CaGeF6 [No. 132] | DD-r2SCANH with spin-orbit coupling | calculated electronic band gap 12.30 eV
Ba2GeP2 [No. 14] | HSE06 hybrid DFT | calculated electronic band gap 0.94 eV
ZrMoPd6 [No. 141] | r2SCAN meta-GGA | calculated electronic band gap 0.00 eV
TlBSe3 [No. 9] | HSE06 hybrid DFT | calculated electronic band gap 1.56 eV
BaMg2 [No. 227] | r2SCAN meta-GGA | calculated electronic band gap 0.00 eV
K2ThCl6 [No. 87] | HSE06 hybrid DFT | calculated electronic band gap 6.56 eV
YbBe2 [Fd-3m] | r2SCAN meta-GGA | calculated electronic band gap 0.00 eV
IrTeBr [No. 216] | HSE06 hybrid DFT | calculated electronic band gap 1.65 eV
CdZn3Te4 [No. 121] | HSEsol | calculated electronic band gap 1.99 eV
Ba3BeS4 [No. 217] | HSE06 hybrid DFT | calculated electronic band gap 3.22 eV
Na7NbSiSe8 [No. 1] | HSE06 hybrid DFT | calculated electronic band gap 2.56 eV
CaCd(SeO3)2 [No. 14] | HSE06 hybrid DFT | calculated electronic band gap 5.28 eV